{"compound": "hydroxylated m-HfO2(001) at a bridging OH coverage of 7.6 nm⁻²", "system": "Cl atom (in AlCl2; bonded to Al, and to Hf of the surface; accepting an H bond from O) of the adsorbed product of the step O-H* + AlCl3 → O-AlCl2* + HCl, coverage 0.95 per nm²", "method": "HSE06 ΔSCF on r²SCAN+rVV10 geometries", "remark": "its lab check passed, but had no case like this; the product may have lower forms", "Cl 2p3/2 binding energy (referenced to the vacuum level of the adsorbate-free surface, calibrated to one measured line) [eV]": 203.78}